compound & system & method & remark & E$_{TS}$ − E$_{IS}$, with the adsorbed reactant as initial state [eV] \\
\hline
the reaction CH3CH(CH3)OH* → CH3C(CH3)OH* + H* on Ru(0001) precovered with 1.9 chd per nm² & 1.59 nm² cell, chd: 1,3-cyclohexadiene & r²SCAN+rVV10//rev-vdW-DF2 & the same calculation in rev-vdW-DF2 missed its lab check on clean surfaces' barriers & 0.76 \\
reaction Si2H6* → 2 SiH3* on Co/Si-terminated CoSi(100) precovered with 13.7 Si per nm² & supercell area of 1.17 nm² & RPBE//rev-vdW-DF2 & the reactant is unbound in this method, so this means little & 1.18 \\